Simulation summary

In$_5$BP$_4$Sb$_2$ in Pm / DFT-r2SCAN / cell volume per atom 25.7 Å^3/atom